* amorphous In-Ga-Zn-O (In:Ga:Zn = 3:1:2), 96 O atoms, no defects, quench #5: r2SCAN meta-GGA (remark: such values missed their lab check; a learned potential made the glass) absolute oxygen-17 quadrupolar coupling C_Q averaged over all oxygen atoms 3.49 MHz, mean oxygen-17 quadrupolar coupling magnitude C_Q for the 45 atoms with 3 metal nearest neighbours 4.71 MHz, mean oxygen-17 quadrupolar coupling magnitude C_Q for the 51 atoms with 4 metal nearest neighbours 2.41 MHz
* amorphous GaZnO_x (Ga/Zn = 1/5), 78 O atoms, no defects, quench #1: r2SCAN with semicore states (remark: such values missed their lab check; a learned potential made the glass) absolute oxygen-17 quadrupolar coupling C_Q averaged over all oxygen atoms 2.98 MHz, mean oxygen-17 quadrupolar coupling magnitude C_Q for the 24 atoms with 3 metal nearest neighbours 4.46 MHz, mean oxygen-17 quadrupolar coupling magnitude C_Q for the 53 atoms with 4 metal nearest neighbours 2.34 MHz
* InGaZnO4 (amorphous, quench rate = 270 K/ps), 96 O atoms, no defects, quench #8: r2SCAN meta-GGA (remark: such values missed their lab check; a learned potential made the glass) absolute oxygen-17 quadrupolar coupling C_Q averaged over all oxygen atoms 3.78 MHz, mean oxygen-17 quadrupolar coupling magnitude C_Q for the 53 atoms with 3 metal nearest neighbours 4.61 MHz, mean oxygen-17 quadrupolar coupling magnitude C_Q for the 42 atoms with 4 metal nearest neighbours 2.73 MHz